First-principles data

HISS predicts that a freestanding sheet of LaBrI2 has an electron affinity of 3.32 eV.

PBEsol gives S_{O} (site 2 of 2) in a sheet of CoSb2O3Br2 (on 1 of 12 sublattice sites) (remark: not the ground state; doubtful) an electron affinity of 4.60 eV.

PBEsol gives a SnGe4S3Te2(11-20) slab (R3m, No. 160) (4.0 Å thin film) an electron affinity of 3.89 eV.

HSE06 gives the (110) surface of BaScAuS3 (Cmcm) (7.6 Å film) an electron affinity of 2.90 eV.

HSEsol predicts that a NiWO4(001) slab (P2_1/c, No. 14) (7.5 Å thin film) (remark: doubtful: the cell's symmetry or starting geometry may have kept it from a lower structure) has an electron affinity of 4.77 eV.

HSE06 predicts that a freestanding sheet of GeO has an electron affinity of 2.57 eV.

HSEsol predicts that a RaSb2O6(11-20) slab (P-31m, No. 162) (8.0 Å thin film) has an electron affinity of 4.12 eV.

SCAN+rVV10 gives the (010) surface of InGa4P4As (Cm) (7.9 Å film) an electron affinity of 4.06 eV.